An O atom (bonded to 2 In, 1 Ga and 1 Zn; 3.81 Å from the defect) at interstitial H (charge -1; as H on metal; nearest metals Zn at 1.6 Å, Ga at 1.8 Å, Ga at 2.7 Å, In at 3.1 Å and Ga at 3.3 Å) in InGaZnO4 in the amorphous state was studied in r²SCAN (remark: not checked against measurements; a learned potential made the glass; usually not the lowest form at this charge; without the cell's charged background, about 0.2 eV higher per unit of positive charge; with the core hole its sign may differ), where its initial-state O 1s binding energy relative to the average for oxygen in the defect-free film equals -0.06 eV and its initial-state O 1s core-level binding energy shift relative to the same atom in the defect-free structure equals -0.28 eV.